DFT results

Y<sub>2</sub>Fe<sub>2</sub>Al [#127] / r2SCAN / ρλ along the worst axis: 19.1 ×10⁻¹⁶ Ω m² / degree of transport spin polarisation: 41 %
ZrTaGaC [P-6m2] / r2SCAN / ρλ along the worst axis: 25.2 ×10⁻¹⁶ Ω m²
Mo2CuGa5 [P-4m2] / r2SCAN / ρλ along the worst axis: 229 ×10⁻¹⁶ Ω m²
La4RhIr2 [C2/m] / r2SCAN / ρλ along the worst axis: 22.7 ×10⁻¹⁶ Ω m²
Pd<sub>5</sub>SnBi [#123] / r2SCAN / ρλ along the worst axis: 20.6 ×10⁻¹⁶ Ω m²
Mg<sub>2</sub>CuAu<sub>5</sub> [#55] / r2SCAN / ρλ along the worst axis: 11.1 ×10⁻¹⁶ Ω m²
Ba<sub>3</sub>Sn<sub>2</sub>Ge<sub>4</sub> [#12] / r2SCAN / ρλ along the worst axis: 486 ×10⁻¹⁶ Ω m²
Y<sub>3</sub>Ag<sub>2</sub>Al<sub>4</sub> [#12] / r2SCAN / ρλ along the worst axis: 30.4 ×10⁻¹⁶ Ω m²